{"formula": "ZnEt2 adsorbed on bare rutile TiO2(110)", "case": "0.87 intact molecules per nm²", "xc": "RPBE-D3//r2SCAN+rVV10", "remark": "not checked against measurements; depends on the slab's thickness; at best metastable, as a reacted form is lower in r2SCAN+rVV10", "adsorption energy (negative if bound) [eV]": -0.90}
{"formula": "Ti(OMe)4 adsorbed on Si0.5Ge0.5(100)-(2×1), with one H on each dimer atom", "case": "0.82 intact molecules per nm²", "xc": "rev-vdW-DF2//r2SCAN+rVV10", "remark": "not checked against measurements; one random arrangement of the alloy; counts from the monomer, though the vapour can be largely dimers", "adsorption energy (negative if bound) [eV]": -0.48}